Calculated properties

r2SCAN meta-GGA gives a Zn atom (bonded to 4 O; 3.97 Å from the defect) at an O vacancy (charge 0; the missing O was bonded to 1 Ga and 2 Zn; nearest metals Zn at 1.7 Å, Ga at 1.9 Å, Zn at 2.5 Å, Zn at 3.3 Å and Ga at 3.8 Å) in a-InGaZnO4 (low density, 5.53 g/cc) (remark: such values missed their lab check; a learned potential made the glass; it may ionize in a larger cell) a ⁶⁷Zn quadrupole coupling constant (C_Q) of -20.8 MHz and a quadrupolar asymmetry of 0.16.